According to RPBE//r²SCAN+rVV10, the reaction O-Ni(acac)* + N2H4 → O-Ni(NHNH2)* + Hacac (co-reactant's ligand exchange; following O-H* + Ni(acac)2 → O-Ni(acac)* + Hacac; the grafted Ni is bonded to one O and one OH of the surface) on hydroxylated α-cristobalite SiO₂(101) with 4.9 single silanols per nm² (1.63 nm² slab cell) (remark: not checked against measurements) has an adsorption energy of the reactant before it reacts (negative values mean binding) of -0.93 eV, an energy of reaction between isolated reactants and isolated products of 0.18 eV, a reaction energy at the most stable site found, from separated reactants to separated products of 0.23 eV, a reaction energy ΔE, separated reactants → adsorbed products (before desorption) of 0.07 eV and a desorption energy of the gas-phase product of 0.11 eV.